Formula & Space group & Method & Remark & Result \\
\hline
Sc$_{2}$LiGa$_{2}$ intermetallic & #127 & SCAN & doubtful: it includes the strain energy of another functional's geometry & formation energy -0.52 eV per atom \\
calcium silver tin telluride (CaAg$_{2}$SnTe$_{4}$) & #121 & PET-OMAD-S (machine-learned potential) & - & bulk modulus 33 GPa \\